DFT results

Q: What does r2SCAN+D4 give for Fr3SbTe3 [Pnma]?
A: The formation energy per atom is -0.89 eV atom⁻¹.

Task: estimate the GGA-PBEsol result for CsLuY2Zr2N6 [P-3m1].
Answer: incompressibility 149 GPa

Q: What does r2SCAN meta-GGA give for neutral V_Si in 27R-SiC (Si-rich)?
A: The formation enthalpy is 7.62 eV.

Q: What does HSE06, as a correction to r2SCAN give for a (010)-oriented surface of NdTaO4 [C2/c] (against: SiC) (remark: 4f levels left out)?
A: The IP (HSE06) is 8.17 eV and the HSE06 electron affinity is 2.51 eV.